First-principles data

Co2NiCu3As3 (space group P63/mmc) by r2SCAN+rVV10 (remark: the magnetic order is undecided) => total magnetic moment per atom 0.00 μB per atom